Calculated properties

crystal  case  functional  remark  energy of the initial state with respect to the neutral site plus free H2O [eV]  ETS relative to neutral site + H2O(g) [eV]  ΔEFS vs. neutral site + H2O(g) [eV]
V_O near the nitrided SiO2/polar-face 4H-SiC interface  5.6 Å into the amorphous SiO2 from interface 1, the Si face, (0001), of 4H-SiC against nitrided SiO2, total charge 0, reaction: Si-Si + H2O → Si-OH + H-Si  r2SCAN+rVV10  one path at one site in one model; may include a change elsewhere in the stack; not checked against measurements  -0.51  0.59  -2.81